Calculated properties

| Formula | Case | Method | Remark | k_L (T = 200 K) [W/mK] | k_L (T = 400 K) [W/mK] | k_L (T = 600 K) [W/mK] |
|---|---|---|---|---|---|---|
| diamond (carbon) | substitutional zirconium (ZrC), charge state 0, 1×10²⁰ defects per cm³ | r2SCAN + T-matrix and Boltzmann transport | this method missed its lab check | 645 | 372 | 339 |